Calculated properties

We ran DFT (PBEsol) on CsSb4F13 (space group No. 82) and found that its elastic constant C13 is 14.92 GPa, its elastic constant C33 is 39.57 GPa, its elastic constant C44 is 10.03 GPa, its Poisson's ratio (Hill average) is 0.315, its longitudinal speed of sound in a polycrystal is 2.511 km/s and its transverse speed of sound in a polycrystal is 1.304 km/s.